{"formula": "SiH/GeS vdW heterojunction", "xc": "r2SCAN+rVV10 with HSE06 band edges", "CBO (top layer relative to the bottom layer) [eV]": 0.457}
{"formula": "WSeTe/PtSe2 vdW heterojunction", "xc": "r2SCAN+rVV10 with HSE06 band edges", "CBO (top layer relative to the bottom layer) [eV]": 0.780}
{"formula": "WSTe/phosphorene vdW heterojunction", "xc": "r2SCAN+rVV10 with HSE06 band edges", "CBO (top layer relative to the bottom layer) [eV]": 0.785}
{"formula": "In2Se3-tet/GaGeTe vdW heterojunction", "xc": "r2SCAN+rVV10 with HSE06 band edges", "CBO (top layer relative to the bottom layer) [eV]": -0.183}
{"formula": "PtTe2 on BiI3", "xc": "r2SCAN+rVV10 with HSE06 band edges", "remark": "unreliable, as it has next to no gap", "CBO (top layer relative to the bottom layer) [eV]": 0.725}
{"formula": "CaI2 on In2Se3-oct", "xc": "r2SCAN+rVV10 with HSE06 band edges", "CBO (top layer relative to the bottom layer) [eV]": 2.94}
{"formula": "Cu2WS4/BiClTe vdW heterojunction", "xc": "r2SCAN+rVV10 with HSE06 band edges", "CBO (top layer relative to the bottom layer) [eV]": 0.579}
{"formula": "PtSTe/ZrNBr vdW heterojunction", "xc": "r2SCAN+rVV10 with HSE06 band edges", "remark": "unreliable, as it has next to no gap", "CBO (top layer relative to the bottom layer) [eV]": 0.711}
{"formula": "SnS on ZnPS3", "xc": "r2SCAN+rVV10 with HSE06 band edges", "CBO (top layer relative to the bottom layer) [eV]": 0.398}
{"formula": "PtS2/HfNCl vdW heterojunction", "xc": "r2SCAN+rVV10 with HSE06 band edges", "CBO (top layer relative to the bottom layer) [eV]": -0.178}
{"formula": "PtS2 on HfSe2", "xc": "r2SCAN+rVV10 with HSE06 band edges", "CBO (top layer relative to the bottom layer) [eV]": 0.485}
{"formula": "PtTe2/PtSe2 vdW heterojunction", "xc": "r2SCAN+rVV10 with HSE06 band edges", "CBO (top layer relative to the bottom layer) [eV]": 0.0274}
{"formula": "PtSeTe/HfS2 vdW heterojunction", "xc": "r2SCAN+rVV10 with HSE06 band edges", "remark": "unreliable, as it has next to no gap", "CBO (top layer relative to the bottom layer) [eV]": 1.01}
{"formula": "MoSi2N4/SnS vdW heterojunction", "xc": "r2SCAN+rVV10 with HSE06 band edges", "CBO (top layer relative to the bottom layer) [eV]": -0.711}
{"formula": "MgCl2/WSe2 vdW heterojunction", "xc": "r2SCAN+rVV10 with HSE06 band edges", "CBO (top layer relative to the bottom layer) [eV]": 1.74}
{"formula": "CaI2/PtSeS vdW heterojunction", "xc": "r2SCAN+rVV10 with HSE06 band edges", "CBO (top layer relative to the bottom layer) [eV]": 2.15}
{"formula": "WTeS/HfSSe vdW heterojunction", "xc": "r2SCAN+rVV10 with HSE06 band edges", "CBO (top layer relative to the bottom layer) [eV]": 0.399}
{"formula": "PtTe2/WTe2 vdW heterojunction", "xc": "r2SCAN+rVV10 with HSE06 band edges", "CBO (top layer relative to the bottom layer) [eV]": -0.226}
{"formula": "Mo0.5W0.5S2/PtTe2 vdW heterojunction", "xc": "r2SCAN+rVV10 with HSE06 band edges", "CBO (top layer relative to the bottom layer) [eV]": -0.0172}
{"formula": "ZrNI/Sb2Te3 vdW heterojunction", "xc": "r2SCAN+rVV10 with HSE06 band edges", "CBO (top layer relative to the bottom layer) [eV]": 0.214}
{"formula": "CdBr2/InSe vdW heterojunction", "xc": "r2SCAN+rVV10 with HSE06 band edges", "CBO (top layer relative to the bottom layer) [eV]": 0.547}
{"formula": "CdCl2/Cu2WS4 vdW heterojunction", "xc": "r2SCAN+rVV10 with HSE06 band edges", "CBO (top layer relative to the bottom layer) [eV]": 0.343}
{"formula": "CaFI/PtSe2 vdW heterojunction", "xc": "r2SCAN+rVV10 with HSE06 band edges", "CBO (top layer relative to the bottom layer) [eV]": 2.27}
{"formula": "arsenene/BiI3 vdW heterojunction", "xc": "r2SCAN+rVV10 with HSE06 band edges", "CBO (top layer relative to the bottom layer) [eV]": 1.08}